First-principles data

Compound & Symmetry & Theory & Remark & ω$_{max}$(Γ) [1/cm] \\
\hline
rhombohedral NiRh$_{4}$Si$_{2}$ & R-3m, no. 166 & MACE-MPA-0 (machine-learned potential) & without LO-TO splitting & 306 \\